Calculated properties

Formula  Space group  System  Functional  Remark  Result
CsCaH3  R-3m  Y_Ca, at a (111) biaxial strain of -1% (ordered structure's axes), site fraction 1/7  GGA-PBEsol  doubtful: it includes the strain energy of another functional's geometry  substitution energy 0.26 eV
LiAgIn2Te4  I-4  -  GGA-PBEsol  -  lattice constant a 6.434 Å; lattice constant c 12.64 Å
In2AlN3  P3m1  -  r²SCAN  -  calculated widest gap near the Fermi level 0.704 eV; calculated gap between filled and empty levels 0.704 eV
Heusler ScCu2In (110) surface  Fm-3m  9.1 Å thin film  GGA-PBE  -  work function 4.02 eV
K4CdP2  R-3m  -  GGA-PBEsol  -  volume 35.1 Å³/atom
GaAlBAs3  P3m1  -  GGA-PBE  -  lattice constant a 3.829 Å; lattice constant c 19.25 Å
ordered W0.5Mo0.5C  Pmm2  -  PW91  -  density of states within about 0.4 eV of the Fermi level 0.190 states/eV per atom
Janus PtSSe  P3m1  2D sheet, 2 monolayers  PBE+D3(BJ)  -  cleavage energy 0.72 J/m2
Ca2TiMnO6  P4/mmm  -  GGA-PBEsol  -  volume 10.8 Å³/atom
scheelite-type ZrGeO4 (001) surface  -  8.0 Å thin film  rigid-ion Morse (force field)  -  surface energy 1.45 J/m2
GeSiN2O (010) surface  Cc  5.6 Å thin film  GGA-PBEsol  -  mean distance to the nearest neighbour 1.676 Å; distance between the film's outermost nuclei 4.337 Å; shortest distance between two atoms 1.623 Å
Ni2CuSn  Ama2  (100) surface, 8.5 Å film  GGA-PBE  doubtful: it includes the strain energy of another functional's geometry  surface energy 1.06 J/m2